Calculated properties

tetragonal Mg4 Ni1 Pt3(001) surface [I4/mmm, No. 139], top layer a half layer of Pt, then 2 Mg
functional: r2SCAN meta-GGA
electron work function: 4.14 eV

pyrite-type PbO2(311) surface, top layer O, then Pb2O2
functional: r2SCAN meta-GGA
electron work function: 6.64 eV

tetragonal Al8 Mn4 Y1(101) surface [I4/mmm, No. 139], top layer YMn2Al2, then Al
functional: r2SCAN meta-GGA
electron work function: 3.83 eV

trigonal C1 Ga1 Hf1 Nb1(10-10) surface [P-3m1, No. 164], top layer Ga (out of HfNbGa), then HfNb (out of HfNbGa) and 2 C
functional: r2SCAN meta-GGA
electron work function: 3.98 eV

monoclinic Ag3 Au1 Ca2(20-1) surface [Cm, No. 8], top layer CaAg, then Ag
functional: r2SCAN meta-GGA
electron work function: 3.08 eV

Ti2VIr [Ama2], (111) surface, ending in 2 Ti over 2 Ir
functional: r2SCAN meta-GGA
electron work function: 3.63 eV

Ni3Pd2 [R-3m], (0001) surface, ending in Pd over Ni
functional: r2SCAN meta-GGA
electron work function: 4.78 eV

Mo3S4 [P-1], (010) surface, ending in S over S, S, 2 Mo and 2 Mo
functional: r2SCAN meta-GGA
electron work function: 5.41 eV

NbFeGe [Amm2], (011) surface, ending in half a plane of Fe over NbFeGe
functional: r2SCAN meta-GGA
electron work function: 4.25 eV

T2-V5SiB2(110) surface, top layer 2 V, then V2Si2
functional: r2SCAN meta-GGA
electron work function: 4.13 eV

half-Heusler TiCoSb [F-43m], (100) surface, ending in half a plane of Co over TiSb
functional: r2SCAN meta-GGA
electron work function: 3.61 eV

cubic Cr4 In1 Mn1 S8(111) surface [F-43m, No. 216], top layer Cr, then In
functional: r2SCAN meta-GGA
electron work function: 3.90 eV

B19 MgCd(001) surface, top layer Cd, then Mg
functional: r2SCAN meta-GGA
electron work function: 3.95 eV

hexagonal Dy1 Zn5(0001) surface [P6/mmm, No. 191], top layer DyZn2, then 3 Zn
functional: r2SCAN meta-GGA
electron work function: 4.29 eV

triclinic Al24 Er4 Pt9(001) surface [P-1, No. 2], top layer 3 Al, then 3 Pt
functional: r2SCAN meta-GGA
electron work function: 4.43 eV

hexagonal Ca1 Ge1 Zn1(0001) surface [P-6m2, No. 187], top layer ZnGe, then Ca, ZnGe and Ca
functional: r2SCAN meta-GGA
electron work function: 4.98 eV

rhombohedral As2 C3 Zr5(01-12) surface [R-3m, No. 166], top layer As, then Zr, Zr, C and ZrC
functional: r2SCAN meta-GGA
electron work function: 4.06 eV

Y3InO [Pm-3m], (111) surface, ending in Y3In over O
functional: r2SCAN meta-GGA
electron work function: 3.54 eV

rhombohedral Al7 Au3 Sm1(01-12) surface [R-3c, No. 167], top layer a half layer of Al, then Al and AuAl
functional: r2SCAN meta-GGA
electron work function: 4.35 eV

C15 HoPt2(111) surface, top layer 3 Pt, then Ho
functional: r2SCAN meta-GGA
electron work function: 4.89 eV

orthorhombic B4 Cr2 Mn1 Mo3(010) surface [Amm2, No. 38], top layer B, then MoMnB2
functional: r2SCAN meta-GGA
electron work function: 5.16 eV

tetragonal Sm5 Tl3(110) surface [I4/mcm, No. 140], top layer 2 Sm, then Tl
functional: r2SCAN meta-GGA
electron work function: 3.07 eV

cubic Cu3 O1 Ti3(100) surface [Fd-3m, No. 227], top layer 2 Cu, then Ti
functional: r2SCAN meta-GGA
electron work function: 4.28 eV

tetragonal Pd2 Ru1 Ta1(001) surface [P4/mmm, No. 123], top layer 2 Pd, then TaRu
functional: r2SCAN meta-GGA
electron work function: 4.23 eV